DFT results

Calculations on a FeSi-type GaPt(100) slab (GaPt termination above GaPt) with r2SCAN meta-GGA yield a surface formation energy of 1.15 J m⁻².